DFT results

RbAuSeTe2 (C2/c)
functional: DFT-LDA
remark: doubtful: it includes the strain energy of another functional's geometry
enthalpy of formation: -0.34 eV/atom

tetragonal Cs2Na2Mg4SbAs3 (I4mm)
functional: r2SCAN meta-GGA
remark: without LO-TO splitting
maximum zone-center phonon frequency (no LO-TO splitting): 338 cm⁻¹

Cd3HgSe4 (R3m), on the lattice of Cd3HgS4
functional: HSE06 hybrid DFT
average nearest-neighbour interatomic distance: 2.551 Å
⟨dNN⟩ (Se site, 4-fold coordination): 2.553 Å

monoclinic V4Ni (C2/m), biaxial ε∥ = -3%, (001) plane
functional: r2SCAN meta-GGA
maximum first-shell Ni–neighbour separation r_max: 2.983 Å
strain perpendicular to the (001) plane: 4.831 %

LuCuSn (P63mc)
functional: r2SCAN meta-GGA
enthalpy of formation: -0.61 eV/atom

Nb2PtSi2 (Immm)
functional: GGA-PBEsol
longitudinal sound velocity vl (polycrystalline): 6.246 km/s
transverse elastic wave velocity in the polycrystal: 3.468 km/s
Debye temperature derived from elastic moduli: 465.3 K

monoclinic CuBO2 (C2/m)
functional: HSE12s
volume: 11.2 Å³ per atom

rhombohedral La2NiTe (R-3m)
functional: HSE06 hybrid DFT
lowest optical-branch frequency at the BZ center (negative for an imaginary mode): 54.18 cm⁻¹

tetragonal YCu2GeP (I4mm)
functional: GGA-PBEsol
remark: doubtful: the cell is unstable against strain in DFT
C11: 200.1 GPa
C12: 56.83 GPa
C13: 94.17 GPa
C33: 155.4 GPa
C44: -83.00 GPa

tetragonal CsSrH2F (P4/mmm), biaxial ε∥ = +1%, (001) plane
functional: HSE06 hybrid DFT
theoretical E_gap: 3.80 eV

monoclinic V2W (C2/m)
functional: HSE06 hybrid DFT
volume: 14.0 Å³ per atom

orthorhombic B2NP (Pmc21)
functional: r2SCAN meta-GGA
mass density: 3.186 g cm⁻³
average nearest-neighbour interatomic distance: 1.698 Å
a: 2.885 Å
cell parameter along the b axis: 5.030 Å
c-axis lattice parameter: 4.784 Å
⟨dNN⟩ (B site, 2-fold coordination): 1.655 Å